DFT results

| Formula | Symmetry | Case | Functional | Plasma frequency (r2SCAN, with any SOC correction) [eV] |
|---|---|---|---|---|
| Zr2WN2 | I4/mmm | spin-orbit: if heavy | the bands' velocities (r2SCAN, with PBEsol's spin-orbit correction) | 5.01 |
| orthorhombic Al₅CuHfTi | Pmm2 | spin-orbit: if heavy | the bands' velocities (r2SCAN, with PBEsol's spin-orbit correction) | 4.84 |
| rhombohedral H₄HfMg | R3̄m | spin-orbit: if heavy | the bands' velocities (r2SCAN, with PBEsol's spin-orbit correction) | 4.83 |
| orthorhombic ordered Hf₀.₇₅Zr₀.₂₅B | Pmm2 | spin-orbit: if heavy | the bands' velocities (r2SCAN, with PBEsol's spin-orbit correction) | 4.91 |
| hexagonal C₃TiW₂ | P6₃/mmc | spin-orbit: if heavy | the bands' velocities (r2SCAN, with PBEsol's spin-orbit correction) | 2.43 |
| In2Te | P-3m1 | spin-orbit: if heavy | the bands' velocities (r2SCAN, with PBEsol's spin-orbit correction) | 4.44 |
| orthorhombic Ru₂Ta | Pnma | spin-orbit: if heavy | the bands' velocities (r2SCAN, with PBEsol's spin-orbit correction) | 3.49 |
| ScZrGeTe | R3m | spin-orbit: if heavy | the bands' velocities (r2SCAN, with PBEsol's spin-orbit correction) | 3.83 |
| hexagonal PtTe | P6₃mc | spin-orbit: if heavy | the bands' velocities (r2SCAN, with PBEsol's spin-orbit correction) | 4.15 |
| orthorhombic Ge₄RbTe₄Ti₄ | Cmmm | spin-orbit: if heavy | the bands' velocities (r2SCAN, with PBEsol's spin-orbit correction) | 2.63 |
| rhombohedral IrPt | R3̄m | - | the bands' velocities (r2SCAN, with PBEsol's spin-orbit correction) | 6.98 |
| hexagonal C₂NTa₃ | P6₃/mmc | spin-orbit: if heavy | the bands' velocities (r2SCAN, with PBEsol's spin-orbit correction) | 2.28 |